According to HSE06, copper in an interstitial position in orthorhombic zirconia (ZrO<sub>2</sub>) (Pca2<sub>1</sub>) has a distance from the Cu atom to its nearest neighbour, O (charge +3) of 1.79 Å, a distance from the Cu atom to its nearest neighbour, O (charge +2) of 1.85 Å, a distance from the Cu atom to its nearest neighbour, O (charge +1) of 1.88 Å and a distance from the Cu atom to its nearest neighbour, O (charge -1) of 2.01 Å.

According to HSE06, copper replacing hafnium in triclinic ordered Hf<sub>0.5</sub>Zr<sub>0.5</sub>O<sub>2</sub> (P-1) (alloy with ordered site occupancies) has a distance from the Cu atom to its nearest neighbour, O (charge +3) of 1.80 Å, a displacement of the Cu atom from the lattice site (charge +3) of 0.65 Å, a distance from the Cu atom to its nearest neighbour, O (charge +1) of 1.79 Å, a displacement of the Cu atom from the lattice site (charge +1) of 0.77 Å, a distance from the Cu atom to its nearest neighbour, O (charge -1) of 1.92 Å and a displacement of the Cu atom from the lattice site (charge -1) of 0.27 Å.

According to DD-RSH-CAM, copper in an interstitial position in ferroelectric lithium niobate has a distance from the Cu atom to its nearest neighbour, O (charge +5) of 1.90 Å.

According to r²SCAN, copper in an interstitial position in cubic scandium oxide (Ia-3) (remark: the guest may have taken a host atom's site) has a distance from the Cu atom to its nearest neighbour, O (charge -1) of 1.96 Å.

According to r²SCAN, copper replacing hafnium in polar orthorhombic hafnium oxide (Pca2<sub>1</sub>) has a distance from the Cu atom to its nearest neighbour, O (charge +4) of 1.80 Å, a displacement of the Cu atom from the lattice site (charge +4) of 1.05 Å, a distance from the Cu atom to its nearest neighbour, O (charge +3) of 1.81 Å, a displacement of the Cu atom from the lattice site (charge +3) of 0.98 Å, a distance from the Cu atom to its nearest neighbour, O (charge +1) of 1.92 Å and a displacement of the Cu atom from the lattice site (charge +1) of 0.43 Å.

According to DD-RSH-CAM, copper replacing lead in rhombohedral PZT 50/50 (Pb<sub>2</sub>ZrTiO<sub>6</sub>) (R3m) (substitutional site 3a, coordination number 9 with O ligands, mean bond length at the site 2.77 Å) (remark: this charge state isn't settled) has a distance from the Cu atom to its nearest neighbour, O (charge +1) of 1.85 Å, a displacement of the Cu atom from the lattice site (charge +1) of 1.51 Å, a distance from the Cu atom to its nearest neighbour, O (charge 0) of 1.95 Å, a displacement of the Cu atom from the lattice site (charge 0) of 1.41 Å, a distance from the Cu atom to its nearest neighbour, O (charge -3) of 2.15 Å and a displacement of the Cu atom from the lattice site (charge -3) of 1.14 Å.

At the HSE06 level, copper replacing tin in rutile tin dioxide (P4<sub>2</sub>/mnm) shows a distance from the Cu atom to its nearest neighbour, O (charge -2) of 2.03 Å and a displacement of the Cu atom from the lattice site (charge -2) of 0.00 Å.